Computed values

Compound & Case & Functional & Remark & Result \\
\hline
model Ru native oxide: disordered RuO2 overlayer on Ru(0001), 3.8 OH per nm² & reaction O-[C4H12NSi]* + Hf(NMe2)4 → O-Hf(NMe2)3* + [C4H12NSi]NMe2 (Hf(NMe2)4 = tetrakis(dimethylamido)hafnium) at a full inhibitor layer of bis(dimethylamino)dimethylsilane (bound by SiMe2(NMe2)2 + H* → SiC4H12N* + C2H7N; 1.9 per nm²), 1.57 nm² supercell & r²SCAN+rVV10 & not checked against measurements; from a constrained structure, not a true saddle; one patch of a glass that a learned potential made & transition-state energy (relative to the separated reactants) -0.04 eV; activation barrier (from the adsorbed state) 1.09 eV \\
O-MoF5*-bearing amorphous MoO3 surface (4.1 OH per nm², representing native MoOx) formed by O-H* + MoF6 → O-MoF5* + HF & H2 adsorbed, in-plane cell area 1.46 nm², pressure of the gas 10 Pa & transition-state theory on HSE06-D3(BJ)//r²SCAN+rVV10 & not checked against measurements; one patch of a glass that a learned potential made; the precursor's own reaction is doubtful & log10 of the equilibrium fractional coverage by the intact molecule, ignoring reactions (250 °C) -7.3 \\
amorphous SiO2 film surface with an areal OH density of 4.1/nm² & reaction O-[C3H9Si]* + Ru(EtCp)(NC4H4) → O-Ru(NC4H4)* + [C3H9Si]EtCp (Ru(EtCp)(NC4H4) = (ethylcyclopentadienyl)(pyrrolyl)ruthenium) at a full inhibitor layer of (dimethylamino)trimethylsilane (bound by SiMe3(NMe2) + H* → SiC3H9* + C2H7N; 2.8 per nm²), less one molecule per cell,, 1.45 nm² supercell & r²SCAN+rVV10 & not checked against measurements; a higher saddle may lie on the way; from a constrained structure, not a true saddle; one patch of a glass that a learned potential made; the slab has a lower form & transition-state energy (relative to the separated reactants) 3.17 eV; activation barrier (from the adsorbed state) 3.91 eV \\
W (110), bare & (cyclopentadienyl)tris(dimethylamido)hafnium adsorbed on a full inhibitor layer of aniline (bound by aniline → C6H6N* + ½ H2; 2.7 per nm²), less one molecule per cell,, in-plane cell area 1.48 nm², pressure of the gas 10 Pa & transition-state theory on r²SCAN+rVV10 & not checked against measurements; its electronic state is in doubt; with estimated vibrations & log10 of the equilibrium fractional coverage by the intact molecule, ignoring reactions (250 °C) -4.8 \\
Cu (111), bare & reaction TiI4 → TiI3* + I* at a full inhibitor layer of aniline (bound by aniline → C6H6N* + ½ H2; 5.4 per nm²), less one molecule per cell,, in-plane cell area 1.48 nm², pressure of the gas 10 Pa & transition-state theory on rev-vdW-DF2//r²SCAN+rVV10 & not checked against measurements; the product can fall back, so it assumes a further step that takes 1 s; with estimated vibrations & log10 of the net rate per site in s⁻¹, ignoring competing reactions (250 °C) -11.2; log10 of the net rate per site in s⁻¹, ignoring competing reactions (400 °C) -11.5; log10 of the net rate per site in s⁻¹, ignoring competing reactions (550 °C) -11.7 \\
amorphous HfO2 film surface with an areal OH density of 6.7/nm² & reaction O-H* + HfCl4 → O-HfCl3* + HCl at a full inhibitor layer of methanethiol (bound by MeSH + OH* → CH3S* + H2O; 3.3 per nm²), in-plane cell area 1.19 nm², pressure of the gas 10 Pa & transition-state theory on optB88-vdW//r²SCAN+rVV10 & not checked against measurements; one patch of a glass that a learned potential made; with estimated vibrations & log10 of the net rate per site in s⁻¹, ignoring competing reactions (150 °C) 4.2; log10 of the net rate per site in s⁻¹, ignoring competing reactions (250 °C) 4.1; log10 of the net rate per site in s⁻¹, ignoring competing reactions (350 °C) 4.1 \\
bare Ru(0001) & reaction C8H20NSi* → CH2* + C7H18NSi* at a full inhibitor layer of butyl(dimethylamino)dimethylsilane (bound by SiMe2(nBu)(NMe2) → SiC8H20N* + ½ H2; 1.9 per nm²), 1.57 nm² cell & transition-state theory on r²SCAN+rVV10 & this method missed its lab check on layers' densities and losses; faster ways of decomposing weren't searched; the product can fall back, so it assumes a further step that takes 1 s; the products may lie far above their lowest places; with estimated vibrations & log10 of the net rate per site in s⁻¹, ignoring competing reactions (150 °C) 5.2; log10 of the net rate per site in s⁻¹, ignoring competing reactions (250 °C) 4.0; log10 of the net rate per site in s⁻¹, ignoring competing reactions (350 °C) 3.3; log10 of the net rate per site in s⁻¹, ignoring competing reactions (450 °C) 2.7 \\
TiN(111), with a full layer of O in the places of the next N, and H on one O in three & reaction O-[C6H11]* + Ru(EtCp)2 → O-Ru(EtCp)* + [C6H11]EtCp (Ru(EtCp)2 = bis(ethylcyclopentadienyl)ruthenium) at a full inhibitor layer of 3-hexyne (bound by hexyne + H* → C6H11*; 3.1 per nm²), less one molecule per cell,, 1.62 nm² cell, gas at 10 Pa & transition-state theory on r²SCAN+rVV10 & not checked against measurements; a surface atom is drawn up, over an unknown barrier; from a constrained structure, not a true saddle; other bonds change too; with estimated vibrations & log10 of the prefactor of the reaction from the adsorbed state in s⁻¹ (250 °C) 13.5; log10 of the rate constant of the reaction from the adsorbed state in s⁻¹ (250 °C) -38.5 \\